formula & space group & case & theory & remark & result \\
\hline
zinc-blende SiGe & F-43m & C on Si's site next to interstitial H, an ordered alloy, charge 0, C3v symmetry & PBEsol at r²SCAN's lattice & - & H–C bond length at the defect (64-site supercell, single k-point) 1.125 Å \\
C & Fd-3m & Be on C's site next to interstitial H, charge 0, Cs symmetry & r2SCAN & may depend on the cell's size and k-points & d(H–C) at the defect 1.096 Å; d(Be–H) at the defect 1.240 Å; net μ_spin 1 μB \\
3C-SiC & F-43m & B on Si's site next to interstitial H, 3C polytype, charge 0, C3v symmetry & RPBE at r²SCAN's lattice & - & d(H–C) at the defect 1.094 Å; d(B–H) at the defect 1.548 Å \\